- Hf4RuAlC2 (#187): LDA formation enthalpy -0.66 eV/atom
- Sc2ZrAl6 (#191): PET-OMat-S (machine-learned potential) formation enthalpy -0.47 eV/atom
- AlInGa4P4Sb2 (C2): r2SCAN formation enthalpy -0.36 eV/atom
- ScAl4P5 (I-4): PET-OMat-S (machine-learned potential) formation enthalpy -0.66 eV/atom
- CsKSe (#131): HSE06 formation enthalpy -1.15 eV/atom
- PbCaF4 (#123): SCAN+rVV10 formation enthalpy -3.39 eV/atom
- Co2RuAl3 (#123): r²SCAN+rVV10 (remark: doubtful: it includes the strain energy of another functional's geometry) formation enthalpy -0.60 eV/atom
- Ta3NbW2Ag2 (Pmm2): PBEsol formation enthalpy 0.17 eV/atom
- ordered Mg0.5Zn0.5O (#166): MACE-MPA-0 (machine-learned potential) formation enthalpy -2.13 eV/atom
- Fr4CuBr3 (Cmmm): PET-MAD-S 1.6 (machine-learned potential) formation enthalpy -1.33 eV/atom
- SrCaNH (#160): RPA@r²SCAN formation enthalpy -0.77 eV/atom
- InAl2P2Sb (#8): LDA formation enthalpy -0.33 eV/atom
- MgZrCuAg (#216): TPSS (remark: doubtful: it includes the strain energy of another functional's geometry) formation enthalpy -0.11 eV/atom
- Ta2Zr2Ru (#139): PBEsol formation enthalpy -0.11 eV/atom
- In3AsN2 (Cmc21): PBEsol formation enthalpy 0.01 eV/atom
- InAl4As3Bi2 (#44): LAK (remark: doubtful: it includes the strain energy of another functional's geometry) formation enthalpy -0.23 eV/atom